rutile SnO2 (P42/mnm), Al on Sn's site next to F on O's site, charge +1, spin 1/2, about Cs symmetry, nucleus: Sn with 6 O at 2.02 to 2.24 Å, 2.24 Å from the atom with the most spin / PBEsol on HSE06 geometries (remark: the isotropic part lacks core polarization) / isotropic ¹¹⁹Sn hyperfine coupling constant A_iso 111 MHz / axial component b of the tin-119 hyperfine tensor (A∥ = A_iso + 2b) 3.30 MHz
molybdenite (MoS₂) (No. 194), vacancy–hydrogen defect pair (V_Mo–Hᵢ), 2H polytype, at the measured lattice, charge -3, Cs symmetry, local vibrational mode: the 2nd highest of 3, a bend or wag of H across its bond to S / GGA-PBEsol (remark: the structure may be metastable in r2SCAN) / harmonic wavenumber 644 cm⁻¹
(001)-oriented polar orthorhombic Hf₀.₅Zr₀.₅O₂ (space group Pca2_1) between short-circuited (110)-oriented tungsten electrodes, 8-cation-plane ordered-alloy film, bcc W electrodes strained to the film's in-plane lattice, abrupt monodomain model, P referenced to cubic fluorite, top electrode's interfacial plane replaced by Ru / spin-polarized r²SCAN+rVV10 on geometries relaxed without spin (remark: not checked against measurements; an electrode reconstructed) / energy difference between polarization states (up minus down) -0.57 J m-2
tetragonal P4mm BaTiO₃ (001) grown on a SrO-terminated SrRuO₃(001) bottom electrode and capped with an Al(001) top electrode, in short circuit, 17-cation-plane film with TiO₂ terminations, cubic-perovskite SrRuO₃ and fcc Al matched to the film in-plane lattice, sharp interfaces, single domain, P pointing toward the bottom interface / LDA on r²SCAN+rVV10 geometries (remark: the same calculation in HSE06 missed its lab check; an electrode reconstructed; sensitive to spin; carriers spilled into the film in r2SCAN+rVV10, so barriers and fields reflect a pinned band edge, not the interface) / electron barrier height for polarization directed away from the interface -0.30 eV / Schottky barrier for electrons ΦBn (P toward the contact) 0.03 eV / hole Schottky barrier height with polarization pointing away from the interface 2.08 eV / p-type SBH (polarization into the interface) 1.75 eV
NbSi₂ (No. 180), C40 phase, pure shear stress on the (0001) plane in the [011̄0] direction / r²SCAN / true shear stress at a shear strain of 1.4% 2.04 GPa / true shear stress at a shear strain of 3.5% 5.07 GPa / true shear stress at a shear strain of 7% 9.97 GPa / true shear stress at a shear strain of 10.5% 14.6 GPa / true shear stress at a shear strain of 14% 18.6 GPa / true shear stress at a shear strain of 17.5% 21.6 GPa
Lu-substituted m-phase HfO₂ (P21/c) with a Lu cation fraction of 6.25% and a compensating O-vacancy fraction of 1.56%, film constrained in plane to the (111) net of the polar phase, biaxially strained by +2%, own lowest-energy orientation, alloy modeled by one Hf₃₀Lu₂O₆₃ SQS / LDA (remark: not checked against measurements) / calculated energy band gap (counting any defect levels) 3.49 eV
La segregated at the Σ5 (310)[001] symmetric tilt grain boundary in fcc Cu, Γ = 1/0.81 atoms/nm² / r²SCAN (remark: not checked against measurements) / free-surface segregation energy, ΔE_seg^FS, relative to substitutional solute in bulk Cu, with the solute where cleavage leaves it (negative = segregation favored) -3.54 eV
bare Ir(111) surface, Si atom (in a molecule with no bond to the surface; bonded to 3 H and N) of intact adsorbed SiH3(NiPr2), adsorbate coverage of 0.98 per nm² / r²SCAN+rVV10 (remark: at best metastable, as a reacted form is lower) / distance from Si to its nearest bonded H neighbour 1.48 Å / longest Si-H bond distance 1.49 Å / internuclear distance of the silicon-nitrogen bond 1.72 Å / z − z(top heavy atom of the adsorbate-free surface) 6.1 Å
Mo(PF₃)₆ on Si-terminated hexagonal MoSi₂(101̄1) / detailed balance with unit sticking on optB88-vdW//rev-vdW-DF2 (remark: the same calculation in rev-vdW-DF2 missed its lab check on binding energies) / log10 of the thermal desorption rate constant k_des in s⁻¹ at 200 °C 10.8 / log10 of the thermal desorption rate constant k_des in s⁻¹ at 300 °C 11.9 / log10 of the thermal desorption rate constant k_des in s⁻¹ at 400 °C 12.7
amorphous indium gallium zinc oxide with an atomic ratio of In:Ga:Zn = 2:1:3, mean spectrum of 8 random O atoms, quenched structure 3, no defects, broadening of 1 eV, energy axis shifted so the ZnO peak matches experiment / r²SCAN with half a core hole (remark: such values missed their lab check; a learned potential made the glass) / O K-edge absorption onset at a cross section of 0.25 Mb 532.09 eV / O K-edge XAS intensity-weighted average energy (IWAE, 528–548 eV) 538.85 eV / O K-edge XAS peak position (1st of 2 peaks) 535.1 eV / O K-edge XAS peak position (peak 2 of 2) 537.8 eV
OH-terminated α-cristobalite SiO₂(101) with 4.9 single Si-OH groups per nm², gain peak (mostly the O-H stretch of OH bonded to Si) in the infrared difference spectrum (after less before, reacting groups only, field normal to the surface, 20 cm-1 line width) of the step O-H* + RuCpEt(CO)2 → O-Ru(C5H5)(CO)2* + C2H6, 1.6 nm² surface cell / r²SCAN+rVV10 (remark: such values missed their lab check in r2SCAN+rVV10; the product may have lower forms) / harmonic wavenumber 3795 cm⁻¹
hydroxylated monoclinic HfO2(-111), with 2.3 terminal OH and 2.3 bridging OH per nm², reaction O-H* + Ga(NMe2)3 → O-Ga(NMe2)2* + HNMe2 (first ligand exchange), 1.31 nm² cell / r²SCAN+rVV10 (remark: the reference surface relaxed to a lower form; the surface rearranged as it relaxed) / net charge of the reacting H atom from Bader analysis of the transition state 0.57 e / net charge of the reacting Ga atom from Bader analysis of the transition state 1.76 e / net charge of the reacting N atom from Bader analysis of the transition state -1.20 e
extra Ag atom in amorphous sp²-bonded BN, electron chemical potential at midgap / r²SCAN+rVV10 on r²SCAN geometries (remark: not checked against measurements; the glass is a bond-switching model; the cell was lower at charge 0, which isn't counted) / lowest-energy charge state 1 e
H-passivated Si₀.₅Ge₀.₅(100)-2×1 surface with one H atom per dimer atom, band of the antisymmetric Si-C stretch of CH3 bonded to Si (mixed with the rock of CH3 bonded to Si; 2 modes per cell) at the reacting site after the step Si-H* + SiMe3(NMe2) → Si-SiMe3* + HNMe2, 1.2 nm² surface cell / GGA-PBEsol (remark: not checked against measurements; one random arrangement of the alloy; the product may have lower forms; rough, from few k-points) / total in-plane IR intensity per cell (both components added) 17 km/mol
anatase TiO₂(101), bare, reaction SiH3(NiPr2) → SiH3* + NiPr2* (dissociative adsorption), cell area 1.16 nm² / rev-vdW-DF2//r²SCAN+rVV10 (remark: not checked against measurements) / initial-state adsorption energy ΔE_ads (negative if energetically favourable) -0.74 eV / reaction energy relative to the separated reactants -0.83 eV / reaction energy from the separated reactants to the product, at the best site found -0.91 eV
NiCl adsorbed on Al-terminated NiAl(100) / rev-vdW-DF2 / net Bader charge of the adsorbate -2.07 e / adsorbate-induced work function change, one adsorbate per 1.0 nm² 0.32 eV / ω_max of the adsorbate (harmonic) 292 cm⁻¹